DFT results

When the complex formed by the hydrogen interstitial and a phosphorus substitutional on silicon in alpha-quartz SiO₂ [P3₂21] (charge +1, spin 1/2, about C1 symmetry, nucleus: P with 3 O at 1.51 to 1.55 Å, part of the defect and with the most spin) is calculated with r2SCAN on HSE06 geometries (remark: this charge is never the stable one), the N↑ − N↓ in the atom's Voronoi cell is 0.596 electrons.
We ran rev-vdW-DF2 on the band of the Si-N stretch of NH2 bonded to Si (mixed with the motion of the slab's own bonds; 3 modes per cell) at the reacting site before the step N-H* + Hf(OMe)4 → N-Hf(OMe)3* + MeOH on β-Si₃N₄(0001) with 6.0 NH₂/nm² and 6.0 NH/nm² (slab model with a cell area of 1.5 nm²) (remark: not checked against measurements) and found that its per-cell infrared absorption intensity for light polarized normal to the surface is 55 km/mol.
When orthorhombic NiSi [Pnma] (structure type MnP, b < a < c, biaxial tension with ε_xx = ε_yy and σ_zz = 0, z ⊥ (010)) is calculated with DFT-r2SCAN, the out-of-plane strain at 0.8% biaxial strain is -1.1 %, the out-of-plane strain at 2% biaxial strain is -2.8 %, the out-of-plane strain at 2.5% biaxial strain is -3.6 %, the out-of-plane strain at 2.8% biaxial strain is -4.1 %, the out-of-plane strain at 3% biaxial strain is -4.6 % and the out-of-plane strain at 3.5% biaxial strain is -5.6 %.
When the solution equilibrium [In(H₂O)₆]^3+ + C₁₀H₈N₂ <=> [In(C₁₀H₈N₂)(H₂O)₄]^3+ + 2 H₂O with water as the solvent (ligand, in any protonation state: 2,2′-bipyridine) is calculated with PBE0-D3(BJ)/SMD//B3LYP-D4 with 12 explicit outer waters (remark: the same calculation in ωB97M-V/SMD missed its lab check; the method's mean absolute error on like measurements is 2.2 log units), the binding constant expressed as log10 K at 25 °C is 9.5.
We ran BEEF-vdW on rescaled rev-vdW-DF2 geometries on In in place of one Ir atom 3.8 Å below the Ir(100) surface (remark: the same calculation in rev-vdW-DF2 missed its lab check on pure metals; the real surface reconstructs, unlike this one) and found that its formation energy of substitutional In at the Ir site relative to InH₃(g) − 3/2 H₂(g) and Ir(s) is -1.38 eV.
We ran r2SCAN+rVV10 on tricarbonyl(2,3-dimethylbutadiene)ruthenium adsorbed on Si(100)-(2×1), with one OH and one H on each dimer, and every OH on the same side of the row (coverage 0.85 per nm², intact) and found that its shortest H-bond distance r(H···O), surface-donated is 2.00 Å and its largest-magnitude change in Ru-C bond length on adsorption (signed) is 0.015 Å.
When a Zn atom (bonded to 4 O at 1.91 to 2.02 Å) (the lower in coupling of 2 such) in low-density amorphous structure of InGaZnO₄ at 5.24 grams per cubic centimetre (pristine, quenched model 7) is calculated with HSE06 on r2SCAN geometries (remark: such values missed their lab check; a learned potential made the glass), the ⁶⁷Zn NMR quadrupolar coupling parameter C_Q is -20.1 MHz.
When a free-standing (11-20) film of 10 cation layers cut from wurtzite (P63mc) GaN (at -2% biaxial strain, bare) is calculated with PBEsol on r2SCAN+rVV10 geometries (remark: not checked against measurements), the surface energy γ (mean of both faces, relative to the equally strained crystal) is 1.96 J m-2, the energy relative to the bulk wurtzite (P63mc) phase without strain is 356.4 meV per cation, the energy of the equally strained crystal that it was cut from relative to the bulk wurtzite (P63mc) phase without strain is 20.5 meV per cation and the magnitude of the vacuum potential step across the slab is 0.00 eV.
We ran PBEsol on r2SCAN+rVV10 geometries on Ruddlesden-Popper Sr3Ti2O7 with 2 Al for Ti and 1 O vacancy in 2 formula units (lowest arrangement found, stress-free, space group Cmmm, the ideal Ruddlesden-Popper cell's axes a ≤ b) (remark: not checked against measurements) and found that its average a-axis dynamical effective charge of aluminum is 3.92 e, its mean aluminum dynamical effective charge along the b axis is 3.92 e, its mean Z*_cc(Al) is 2.04 e, its average a-axis dynamical effective charge of oxygen is -2.51 e, its mean oxygen dynamical effective charge along the b axis is -2.51 e and its mean Z*_cc(O) is -2.49 e.
We ran r2SCAN-D4/SMD//B3LYP-D4 with no outer waters on the aqueous conversion of [Cu(CHO2)(H2O)2] (distorted T-shaped, singlet, ligand bound by 1 carboxyl O) to [Cu(CHO2)(H2O)] (linear, singlet, ligand bound by 1 carboxyl O) (balanced by liquid water; ligand, in any protonation state: formate) (remark: not checked against measurements) and found that its change in standard Gibbs free energy at 25 °C is -3.3 kJ mol⁻¹.
We ran RPBE on ε-Ti₂N [P4₂/mnm] (remark: not checked against measurements) and found that its spin-summed Fermi surface area is 23.4 Å⁻², its v_F (Fermi-surface average) is 3.75 ×10⁵ m/s and its Fermi-level DOS per atom is 0.501 states/(eV atom).
When the aqueous-phase reaction between HF and Ti(OH)₂(OOH)(NHTi(OH)₃) producing TiF(OH)₂(OOH) and Ti(OH)₃(NH₂) (solutes in molecular (undissociated) form, 1 M in pure water, implicit solvation only) is calculated with PBE0-D3(BJ)/SMD//B3LYP-D4 (remark: checked against only a few measurements; the continuum hydrates HF too weakly), the change in Gibbs energy on reaction at 25 °C is -86.2 kJ mol⁻¹.
When the zinc interstitial in GaAs (1×10²⁰ cm⁻³ of defects in the +2 charge state, neglecting phonon-carrier scattering) is calculated with PBEsol (partly with r2SCAN force constants) + T-matrix and Boltzmann transport (remark: the same calculation in r2SCAN missed its lab check on dopants that give free carriers; the defect's scattering is probably a little low), the average phonon-defect scattering rate at 0.5 THz due to force-constant changes only is 0.015 ns⁻¹, the average phonon-defect scattering rate at 1 THz due to force-constant changes only is 0.40 ns⁻¹, the average phonon-defect scattering rate at 1.5 THz due to force-constant changes only is 18 ns⁻¹, the average phonon-defect scattering rate at 2 THz due to force-constant changes only is 56 ns⁻¹, the average phonon-defect scattering rate at 3 THz due to force-constant changes only is 42 ns⁻¹ and the average phonon-defect scattering rate at 4 THz due to force-constant changes only is 130 ns⁻¹.
When the reaction Ru(CH3C(O)CC(CH3)O)(acac)2* → Ru(acac)2* + CH3C(O)CC(CH3)O* on Al-terminated RuAl(100) (acac: acetylacetonate) is calculated with harmonic transition-state theory on RPBE//rev-vdW-DF2 (remark: close to its periodic image, so may depend on the cell's size), the log10 k_fwd (s⁻¹) at 200 °C is 11.2, the log10 k_fwd (s⁻¹) at 300 °C is 11.9 and the log10 k_fwd (s⁻¹) at 400 °C is 12.3.
We ran B2GP-PLYP-D3(BJ)//ωB97X-D3(BJ) on In(SH)₃ → In(SH)₂ + SH (gas phase) (remark: not checked against measurements) and found that its BDE(0 K) is 3.01 eV.
We ran DFT-r2SCAN on interstitial Co in amorphous Al₂O₃ (charge state q = 0, lowest-energy site per supercell, averaged over supercells) (remark: this method missed its lab check; a learned potential made the glass) and found that its minimum interatomic distance to Co is 1.92 Å.
When a Zn atom (bonded to 5 O; 3.72 Å from the defect) at an O vacancy holding one H (charge +1; as H on metal; the missing O was bonded to 2 In and 2 Zn; nearest metals In at 1.9 Å, Zn at 1.9 Å, In at 2.4 Å, Zn at 2.4 Å and Zn at 3.7 Å) in a-InGaZnO (In:Ga:Zn = 2:1:3) is calculated with LAK on r2SCAN geometries (remark: such values missed their lab check; a learned potential made the glass), the ⁶⁷Zn NMR quadrupolar coupling parameter C_Q is 15.9 MHz.
When the NbOI₂-type NbOBr₂ monolayer (at -2% strain along the halogen-bridged axis with the other axis held, in a form with the cell's two metals shifted opposite ways, on the polar form's lattice) is calculated with r2SCAN+rVV10 (remark: not checked against measurements), the relative energy vs. the polar state is 8.51 meV per 8-atom cell.
When a Si atom (bonded to N and 3 C; one of 2 alike) of intact adsorbed SiMe3(NHSiMe3) on bare cubic TaN(100), distorted (coverage 0.65 per nm²) is calculated with RPBE ΔSCF on r2SCAN+rVV10 geometries (remark: not checked against measurements; the thin slab distorts; the surface is metastable, as it has a lower form; the slab is probably too thin, so it may be 0.4 eV off; at best metastable, as a reacted form is lower; the hole is probably overscreened in this small cell), the core-level Si 2p3/2 binding-energy shift (relative to Si bonded to N and 3 C in gaseous SiMe3(NHSiMe3), after adding the adsorbate-free surface's work function) is -0.22 eV.
When the decomposition SiF₂CH₃* → SiFCH₃* + F* over MnP-structured RhSi (011), Si termination, axes b < a < c is calculated with rev-vdW-DF2 (remark: the saddle has no imaginary mode on a rigid slab), the d_TS(Si-F), breaking bond is 1.88 Å, the net charge on the adsorbate at the saddle point (Bader partitioning) is -0.14 e and the E_ZPE(TS) − E_ZPE(IS) is 0.00 eV.
When the loss of I⁻ from IrI₃ on gas-phase electron attachment to leave neutral IrI₂ is calculated with B2GP-PLYP-D3(BJ)//ωB97X-D3(BJ) (remark: not checked against measurements; a ground state's spin is unsure), the E_th (thermochemical, 0 K) is -1.10 eV.
We ran ωB97M-V/C-PCM//B3LYP-D4 on the aqueous oxidation of the Ge-Si bond of GeH-Si at a corner of a ten-atom cage cut from silicon and capped with H, as on a (111) face, with Si elsewhere (a cluster model of SiGe) by HO2⁻ (3 further explicit waters, etchant at 1 mol/L, multistep oxidation) (remark: this method missed its lab check; ωB97M-V's barriers for Ge and SiGe are far above those from measured etch rates) and found that its maximum Gibbs energy rise from the reactants or any minimum to a later transition state at 25 °C is 49.8 kJ mol⁻¹ and its base-10 logarithm of the per-bond Eyring rate in s⁻¹ at 25 °C and an etchant concentration of 1 mol L⁻¹ is 4.1.
When the gas-phase reaction TiCl2(OH)2 → TiCl2(OH) + OH is calculated with r2SCAN-D4//PBE0-D3(BJ) (remark: not checked against measurements), the bond dissociation energy at 298 K (as an enthalpy) is 447.1 kJ mol⁻¹.
When a Hf atom (in C12H14Hf; bonded to 10 C, and to 2 O of the surface) of the adsorbed product of the step O-H* + O-Hf(MeCp)2(OMe)* → (O)2Hf(MeCp)2* + MeOH (earlier: Hf(MeCp)2Me(OMe) binds at O-H and loses Me as CH4) on hydroxylated monoclinic HfO2(-111), with 2.3 terminal OH and 2.3 bridging OH per nm² (coverage 0.76 per nm²) is calculated with r2SCAN ΔSCF on r2SCAN+rVV10 geometries (remark: its lab check passed, but had no case like this; its calibration, in a metal, may not carry over; the product may have lower forms; less sure for a transition metal in a compound), the Hf 4f7/2 binding energy (referenced to the vacuum level of the adsorbate-free surface, calibrated to one measured line) is 21.28 eV.